We ran r²SCAN on CeRhIn (P-62m, no. 189) and found that its formation energy is -0.78 eV/atom.
When defect chalcopyrite HgGa2Se4 (I-4, no. 82) is calculated with DD-r²SCANH with spin-orbit coupling, the Eg^dir − Eg (DD-r2SCANH) is 0.00 eV.
When face-centered cubic Pb is calculated with r²SCAN, the calculated band gap is 0.00 eV. Experiment gives it a band gap of 0 eV (a metal, no gap).
We ran r²SCAN on the (01-18) surface of Zr4CN3 (R-3m) and found that its specific surface energy is 1.61 J m⁻².
When CrZr27Te26 (Amm2, no. 38) is calculated with r²SCAN, the average volume per atom is 24.2 Å3/atom.
We ran r²SCAN on the (111) ZrCu2Zn surface (Fm-3m, no. 225) and found that its specific surface energy is 1.94 J m⁻².
When the (100) SrCaSi surface (Pnma, no. 62) (slab: large) is calculated with the study of adsorption in HSE06+D4 (starting from r²SCAN's structures) (remark: at this coverage), the energy change on hydrogen adsorption using the HSE06 hybrid functional with Grimme's D4 dispersion is 0.15 eV.
We ran r²SCAN+rVV10 on NaCl-type YBi and found that its mass density is 7.94 g/cc, its cohesive energy is 4.59 eV/atom and its Fermi-level density of states is 0.115 per eV per atom.